{"compound": "LaYTa2O8", "space_group": "C2", "system": "zirconium substitutional on tantalum (Zr(Ta)) (site 1 of 2), 1-in-4 replacement", "method": "PBEsol", "net spin moment of the cell [μB]": 0.962, "largest spin moment on one atom [μB]": 0.135}
{"compound": "HgZn3S3Se", "space_group": "P3m1", "system": "silver substitutional on mercury (Ag(Hg)) (next to 4 S), 25% Ag doping", "method": "PBEsol", "remark": "doubtful", "net spin moment of the cell [μB]": 0.249, "largest spin moment on one atom [μB]": 0.089}
{"compound": "K2NaMnCl6", "space_group": "I4/m", "system": "neutral chlorine vacancy (V(Cl)) (2-fold site), 30-atom simulation cell", "method": "r2SCAN", "net spin moment of the cell [μB]": 13, "largest spin moment on one atom [μB]": 4.184}
{"compound": "AgMnBr3", "space_group": "C2/m", "system": "mercury substitutional on silver (Hg(Ag)), 25% Hg doping", "method": "mTASK", "net spin moment of the cell [μB]": 21, "largest spin moment on one atom [μB]": 4.669}
{"compound": "SbSBr", "space_group": "Pnma", "system": "neutral S-on-Sb antisite, 24-atom cell", "method": "r2SCAN+D3(BJ)-ATM", "net spin moment of the cell [μB]": 1, "largest spin moment on one atom [μB]": 0.262}
{"compound": "ordered Hf0.5Zr0.5O2", "space_group": "P-4m2", "system": "tantalum substitutional on hafnium (Ta(Hf)), 25% Ta doping, +1.2% biaxial strain in the (001) plane", "method": "LDA", "remark": "doubtful: the moment doesn't fit the electron count, so bands are partly filled on this k-mesh", "net spin moment of the cell [μB]": 0.508, "largest spin moment on one atom [μB]": 0.383}
{"compound": "C40 chromium disilicide", "system": "cobalt substitutional on silicon (Co(Si)), 1-in-18 replacement", "method": "r2SCAN", "net spin moment of the cell [μB]": 5, "largest spin moment on one atom [μB]": 1.409}
{"compound": "ScInN2", "space_group": "P3m1", "system": "Pb substituting for Sc (site 1 of 3), 1 in 9", "method": "PBEsol", "remark": "doubtful: the moment doesn't fit the electron count, so bands are partly filled on this k-mesh", "net spin moment of the cell [μB]": 0.875, "largest spin moment on one atom [μB]": 0.137}
{"compound": "CsPbIrH6", "space_group": "P3m1", "system": "neutral cesium vacancy (V(Cs)), 72-atom simulation cell", "method": "AM05", "net spin moment of the cell [μB]": 1, "largest spin moment on one atom [μB]": 0.163}
{"compound": "ordered Mg0.75Hg0.25S", "space_group": "Pmn21", "system": "arsenic substitutional on sulfur (As(S)) (site 1 of 3), 1-in-16 replacement", "method": "r2SCAN", "net spin moment of the cell [μB]": 1, "largest spin moment on one atom [μB]": 0.406}
{"compound": "MgNiF5", "space_group": "C2/c", "system": "neutral native magnesium interstitial (Mg(i)), 28-atom simulation cell", "method": "r2SCAN", "remark": "not the ground state", "net spin moment of the cell [μB]": 8.003, "largest spin moment on one atom [μB]": 1.965}
{"compound": "LiAgCl2", "space_group": "P-4m2", "system": "neutral chlorine vacancy (V(Cl)), 32-atom simulation cell", "method": "PBEsol", "net spin moment of the cell [μB]": 1, "largest spin moment on one atom [μB]": 0.122}
{"compound": "Ba2AuO2Cl", "space_group": "R-3m", "system": "selenium substitutional on chlorine (Se(Cl)), 1-in-7 replacement", "method": "r2SCAN", "net spin moment of the cell [μB]": 1, "largest spin moment on one atom [μB]": 0.105}
{"compound": "Rb3WO3F3", "space_group": "R3", "system": "arsenic substitutional on oxygen (As(O)), 1-in-9 replacement", "method": "optB88-vdW", "net spin moment of the cell [μB]": 1, "largest spin moment on one atom [μB]": 0.727}
{"compound": "IGZO", "space_group": "R3m", "system": "iron substitutional on zinc (Fe(Zn)), 1-in-4 replacement", "method": "r2SCAN+rVV10", "remark": "doubtful: the moment doesn't fit the electron count, so bands are partly filled on this k-mesh", "net spin moment of the cell [μB]": 4.469, "largest spin moment on one atom [μB]": 3.686}
{"compound": "BaMgAsH", "space_group": "P4/nmm", "system": "neutral As vacancy, 32-atom cell", "method": "PBEsol", "net spin moment of the cell [μB]": 0.946, "largest spin moment on one atom [μB]": 0.015}
{"compound": "RbIn5S8", "space_group": "C2/m", "system": "As substituting for S (site 2 of 4), 12.5% As", "method": "LDA", "remark": "doubtful", "net spin moment of the cell [μB]": 0.332, "largest spin moment on one atom [μB]": 0.098}
{"compound": "Ga3Al3B2P8", "space_group": "R3m", "system": "silicon substitutional on gallium (Si(Ga)) (site 2 of 3), 16.7% Si doping", "method": "r2SCAN", "remark": "doubtful", "net spin moment of the cell [μB]": 0.222, "largest spin moment on one atom [μB]": 0.026}
{"compound": "TiSi7C8", "space_group": "P3m1", "system": "N substituting for C (site 4 of 8), 12.5% N", "method": "TPSS", "remark": "doubtful", "net spin moment of the cell [μB]": 0.111, "largest spin moment on one atom [μB]": 0.073}
{"compound": "Ca5Ge3O11", "space_group": "P-1", "system": "bismuth substitutional on germanium (Bi(Ge)) (site 3 of 3), 1-in-6 replacement", "method": "r2SCAN+D3(BJ)", "net spin moment of the cell [μB]": 1, "largest spin moment on one atom [μB]": 0.331}
{"compound": "MnPt8", "space_group": "I4/mmm", "system": "neutral Mn-on-Pt antisite (next to 1 Mn and 11 Pt), 27-atom cell", "method": "r2SCAN", "remark": "doubtful", "net spin moment of the cell [μB]": 18.75}
{"compound": "RbLiSe", "space_group": "P4/nmm", "system": "neutral hydrogen interstitial defect (H(i)), 24-atom simulation cell", "method": "PBEsol+D3(BJ)", "net spin moment of the cell [μB]": 0.997, "largest spin moment on one atom [μB]": 0.484}
{"compound": "Cs4H3Br", "space_group": "Pmmm", "system": "neutral bromine vacancy (V(Br)), 32-atom simulation cell", "method": "PBEsol", "net spin moment of the cell [μB]": 1, "largest spin moment on one atom [μB]": 0.025}
{"compound": "KVS2O8", "space_group": "C2/m", "system": "neutral O vacancy (site 1 of 3), 36-atom cell", "method": "r2SCAN+D3(BJ)", "net spin moment of the cell [μB]": 6, "largest spin moment on one atom [μB]": 1.661}
{"compound": "monoclinic indium tantalate", "system": "cobalt substitutional on tantalum (Co(Ta)), 1-in-4 replacement", "method": "vdW-DF2", "net spin moment of the cell [μB]": 2, "largest spin moment on one atom [μB]": 0.917}
{"compound": "Sr2Bi2O5", "space_group": "P21/m", "system": "zirconium substitutional on bismuth (Zr(Bi)) (site 1 of 2), 1-in-8 replacement", "method": "HSE06", "remark": "doubtful", "net spin moment of the cell [μB]": 0.000, "largest spin moment on one atom [μB]": 0.000}
{"compound": "wurtzite zinc sulfide", "space_group": "P63mc, No. 186", "system": "B-on-Zn substitution, 1 in 18", "method": "LDA", "remark": "doubtful", "net spin moment of the cell [μB]": 0.234, "largest spin moment on one atom [μB]": 0.044}
{"compound": "ordered Sc0.5Al0.5N", "space_group": "Pm", "system": "neutral aluminum vacancy (V(Al)) (site 4 of 4), 32-atom simulation cell", "method": "PBEsol", "remark": "doubtful: the moment doesn't fit the electron count, so bands are partly filled on this k-mesh", "net spin moment of the cell [μB]": 2.506, "largest spin moment on one atom [μB]": 0.509}
{"compound": "RbBr2Cl", "space_group": "P-1", "system": "Se substituting for Br (4-fold site), 1 in 12", "method": "r2SCAN+SOC", "net spin moment of the cell [μB]": 0.975, "largest spin moment on one atom [μB]": 0.432, "largest orbital moment on one atom, in size [μB]": 0.019}
{"compound": "Ba2WO5", "space_group": "Pnma", "system": "silver substitutional on tungsten (Ag(W)), 1-in-4 replacement", "method": "r2SCAN", "net spin moment of the cell [μB]": 1, "largest spin moment on one atom [μB]": 0.350}
{"compound": "Rb2PdCl3I", "space_group": "Amm2", "system": "neutral rubidium vacancy (V(Rb)), 28-atom simulation cell", "method": "PBEsol", "net spin moment of the cell [μB]": 1, "largest spin moment on one atom [μB]": 0.194}
{"compound": "Sc2FeS4", "space_group": "I41/amd", "system": "cobalt substitutional on iron (Co(Fe)), 1-in-4 replacement", "method": "r2SCAN", "net spin moment of the cell [μB]": 15, "largest spin moment on one atom [μB]": 3.452}